We ran DFT-PBEsol on Pb7S3SeTe3 (space group R3m) (-4.5% isotropic strain within the (10-10) plane) and found that its average volume per atom is 27.7 Å^3/atom.

We ran rigid-ion Morse (force field) on Ba4CaO5 (space group I4/m) and found that its average volume per atom is 19.3 Å^3/atom.